Computed values

HSE12 predicts that Ga$_{3}$Al$_{3}$As$_{4}$Sb$_{2}$ (space group P3m1) has a calculated largest gap near E$_{F}$ of 0.797 eV and a calculated E$_{LUMO}$ − E$_{HOMO}$ of 0.797 eV.